Simulation summary

crystal & space group & measured & method & result \\
\hline
La$_{3}$Ni$_{2}$Si$_{3}$ & Cmcm, no. 63 & - & r²SCAN & density 5.86 g cm⁻³; energy relative to the most stable decomposition products 33 meV/atom; atomisation energy per atom 5.13 eV atom⁻¹; total density of states (TDOS) at E$_{F}$ 0.53 per eV per atom \\
PtPb$_{2}$ & Fm-3m, no. 225 & - & r²SCAN & density 13.13 g cm⁻³; energy relative to the most stable decomposition products 8 meV/atom; atomisation energy per atom 4.00 eV atom⁻¹; total density of states (TDOS) at E$_{F}$ 0.45 per eV per atom \\
Ti3NbAl2 & P-3m1 & - & r²SCAN+rVV10 & density 4.89 g cm⁻³; energy relative to the most stable decomposition products 1 meV/atom; atomisation energy per atom 5.19 eV atom⁻¹; total density of states (TDOS) at E$_{F}$ 0.99 per eV per atom \\
TaSb3O8 & P-1 & - & r²SCAN & density 7.01 g cm⁻³; energy relative to the most stable decomposition products 1 meV/atom; atomisation energy per atom 5.15 eV atom⁻¹ \\
Cu$_{3}$Mo$_{2}$O$_{8}$(OH)$_{2}$ & P-1, no. 2 & Cu3Mo2O8(OH)2 (lindgrenite, P21/c): density = 4.26 g/cm³ & r²SCAN+U & density 4.36 g cm⁻³; energy relative to the most stable decomposition products 0 meV/atom \\
BaPdGa & Pnma, no. 62 & - & r²SCAN & density 6.65 g cm⁻³; energy relative to the most stable decomposition products 92 meV/atom; atomisation energy per atom 3.61 eV atom⁻¹; total density of states (TDOS) at E$_{F}$ 0.64 per eV per atom \\
ScZr2Sb & I-4 & - & r²SCAN & density 6.22 g cm⁻³; energy relative to the most stable decomposition products 22 meV/atom; atomisation energy per atom 5.10 eV atom⁻¹; total density of states (TDOS) at E$_{F}$ 0.78 per eV per atom \\
IrCu$_{2}$Ga$_{7}$ & P4/mnc, no. 128 & - & r²SCAN & density 8.72 g cm⁻³; energy relative to the most stable decomposition products 21 meV/atom; atomisation energy per atom 3.68 eV atom⁻¹; total density of states (TDOS) at E$_{F}$ 0.22 per eV per atom \\